Calculated properties

ZrNi5Al4 (space group P4/mmm), (110) surface, 4.1 Å film / HSE06 / theoretical electronic band gap 0.00 eV
(010) YNiGa surface (space group Pnma, #62), film 6.4 angstroms in thickness / HSE06 / theoretical electronic band gap 0.00 eV
(110) ScNbP surface (space group Pnma, #62), film 9.4 angstroms in thickness / PBEsol / theoretical electronic band gap 0.00 eV
CuInSn (space group F-43m, #216) / HISS / theoretical electronic band gap 0.00 eV
(11-20) CdIn<sub>4</sub>P<sub>4</sub>Se surface (space group R3m, #160), film 6.3 angstroms in thickness / HSE06 / theoretical electronic band gap 1.38 eV
Ba<sub>2</sub>MgO<sub>3</sub> (space group C2/c, #15) / HSE06 / theoretical electronic band gap 5.10 eV
Fe5WSi4, (110) film, about 8 Å thick (on the ordered crystal's own axes) / HSE06 / theoretical electronic band gap 0.00 eV
Ba3Sr2Ca (space group Cmmm), (100) surface, 16.6 Å film / HSE06 / theoretical electronic band gap 0.00 eV